{"formula": "Zn₃Ca₅", "sg": "I4/mcm, No. 140", "case": "(110) facet, outermost layer a half-occupied layer of Ca₂Zn₂, subsurface 2 Ca", "xc": "r2SCAN", "work function [eV]": 2.72}
{"formula": "Pd₂₁Ge₈", "sg": "I4₁/a, No. 88", "case": "(110) facet, outermost layer 2 Pd, subsurface Pd", "xc": "r2SCAN", "work function [eV]": 4.68}
{"formula": "tetragonal PbTeO₃", "case": "oxygen vacancy (V_{O}), 4a (0.12, 0.48, 0.6)", "xc": "r²SCAN with HSE06 band edges", "transition level above valence band (+2/0) [eV]": 2.17, "transition level below conduction band (+2/0) [eV]": 1.65, "transition level above valence band (0/-2) [eV]": 2.90, "transition level below conduction band (0/-2) [eV]": 0.92}
{"formula": "SnPbTe₂", "sg": "R3m, No. 160", "case": "fluorine atom occupying a tellurium lattice site (F_{Te}), 3a site, fractional coordinates 0, 0, 0.77, growth limit where the defect forms most readily", "xc": "r²SCAN+rVV10 with HSE06 band edges", "formation energy with Fermi level at valence band top (charge +1) [eV]": 0.77, "formation energy with Fermi level at valence band top (charge -1) [eV]": 1.39}